Computed values

r²SCAN gives Ca2ZnSnO5 in Cmc21 a cell volume per atom of 12.6 A^3/atom.
r²SCAN predicts that CuPd2Mn in P4/mmm has a magnitude of e²qQ/h at the Pd site of 71.8 MHz, a highest Pd NQR frequency of 19.6 MHz, a main component V_zz of the EFG tensor at Cu of -1.62 ×10²¹ V/m², an EFG asymmetry parameter η at the Cu site of 0.00, a magnitude of e²qQ/h at the Cu site of 8.62 MHz and a highest Cu NQR frequency of 4.31 MHz.
HSE06 gives NaCu4O9P2Cl in P21/c a calculated VBM–CBM gap of 3.44 eV.
r²SCAN predicts that Tl3CdNa4 in P-4m2 has an absorption cross section per particle volume (C_abs/V) for a small sphere immersed in water, 400 to 700 nm of 14 μm²/μm³ and an absorption cross section per particle volume (C_abs/V) for a small sphere immersed in water, 700 to 1350 nm of 4.4 μm²/μm³.
r²SCAN gives SnIn2Y in P4/mmm an average QTAIM charge of Y of 1.51 e, an average QTAIM charge of In of -0.38 e and an average QTAIM charge of Sn of -0.76 e.
r²SCAN+rVV10 gives AlInSr2Se5 in Cmc21 an electron DOS mass m_de of 0.33 mₑ, an effective density of states in the conduction band at 300 K of 4.7e+18 cm^-3, an energy of the next conduction band above the lowest one of 0.27 eV, an effective mass of holes of 1.8 mₑ, an effective hole mass for density of states calculations of 2.7 mₑ and a valence band effective density of states N_v at 300 K of 1.1e+20 cm^-3.
r²SCAN gives VBi2AgO6 in R3 an effective mass of conduction electrons within the a–b plane of 1.9 mₑ and an effective mass of electrons along the crystallographic c axis of 3.5 mₑ.
r²SCAN predicts that SrMg2Cu2 in C2/m has a magnitude of e²qQ/h at the Mg site of 5.85 MHz, a highest Mg NQR frequency of 1.75 MHz, a main component V_zz of the EFG tensor at Cu of 4.16 ×10²¹ V/m², an EFG asymmetry parameter η at the Cu site of 0.17, a magnitude of e²qQ/h at the Cu site of 22.1 MHz and a highest Cu NQR frequency of 11.1 MHz.